monolayer of MoS2 with S replaced by F at 8.6 per nm², recoil ejection of MoF from the surface, outward-normal kick to the whole MoF group incl. shared ligands, 3 Mo-S, 2 Mo-F and 2 F-Mo bonds to the surface, Mo 1.90 Å below the highest atom, 1.40 nm² cell, 0 K
functional: r2SCAN+rVV10 on r2SCAN geometries
remark: not checked against measurements
frozen-geometry removal energy E_rem of neutral MoF: 9.99 eV